Computed values

At the GGA-PBEsol level, the band of the bend of CH bonded to two C and Ru (mixed with the C-C stretch of CH bonded to two C and Ru; skeletal bend at CH bonded to two C and Ru; the highest in wavenumber of 6 such; 2 modes per cell) at the reacting site after the step Si-H* + RuCp2 → Si-Ru(C5H5)* + CpH on (2×1)-reconstructed Si(100) surface with each dimer atom capped by a single H (slab model with a cell area of 1.2 nm²) (remark: not checked against measurements; the product may have lower forms; rough, from few k-points) shows an infrared intensity (per cell, summed over both in-plane directions) of 48 km/mol.
At the r2SCAN+rVV10 level, the band of the Mo-O stretch of O bonded to Hf and Mo (the lower in wavenumber of 2 such; one mode per cell) at the reacting site after the step MoO2Cl2 → MoO2Cl* + Cl* on bare monoclinic HfO2(-111) (1.3 nm² cell) (remark: not checked against measurements; the product may have lower forms) shows an infrared intensity (per cell, field normal to the surface) of 20 km/mol.
According to rev-vdW-DF2, the band of the Si-O stretch of OH bonded to Si (mixed with the bend of OH bonded to Si; motion of the slab's own bonds; the highest in wavenumber of 3 such; one mode per cell) at the reacting site after the step O-SiHCl2* + H2O → O-SiHCl(OH)* + HCl (earlier: SiHCl3 binds at O-H and loses Cl as HCl) on amorphous SiO2 slab bearing 4.1 OH per square nanometer of surface (slab model with a cell area of 1.5 nm²) (remark: not checked against measurements; one small patch, and a learned potential made the glass; the product may have lower forms) has an infrared intensity (per cell, field normal to the surface) of 20 km/mol.
According to rev-vdW-DF2, the band of the skeletal bend at C bonded to three C (2 modes per cell) at the reacting site after the step O-H* + Hf(MeCp)2Me(OMe) → O-Hf(MeCp)2(OMe)* + CH4 on hydroxylated α-Al2O3(0001) with a bridging OH density of 15.3 nm⁻² (slab model with a cell area of 1.4 nm²) (remark: not checked against measurements; the product may have lower forms) has an infrared intensity (per cell, field normal to the surface) of 8.1 km/mol.
At the rev-vdW-DF2 level, the band of the twist of NH2 bonded to Hf and Si (one mode per cell) at the reacting site after the step N-H* + Hf(NEtMe)4 → N-Hf(NEtMe)3* + HNEtMe on β-Si3N4(0001) with 6.0 NH2 and 6.0 NH per nm² (1.5 nm² cell) (remark: not checked against measurements; the product may have lower forms) shows an infrared intensity (per cell, field normal to the surface) of 0.8 km/mol.
At the GGA-PBEsol level, the band of the O-H stretch of hydrogen-bonded OH2 bonded to Al (the highest in wavenumber of 6 such; one mode per cell) on AlN(0001) with a full mixed monolayer on the first-layer Al atoms (75% OH, 25% H2O) (slab model with a cell area of 1.0 nm²) (remark: not checked against measurements; the slab has an unscreened polarization field; rough, from few k-points) shows an infrared intensity (per cell, summed over both in-plane directions) of 1100 km/mol.
According to r2SCAN+rVV10, the band of the Ge-H stretch of GeH bonded to three Ge (3 modes per cell) at the reacting site after the step O-H* + HfCl4 → O-HfCl3* + HCl on Ge(100)-(2×1), with one OH and one H on each dimer, and every OH on the same side of the row (1.3 nm² cell) (remark: not checked against measurements; this method's intensities are noisy on Si and Ge, and weak ones by twofold or more; the product may have lower forms) has an infrared intensity (per cell, field normal to the surface) of 26 km/mol.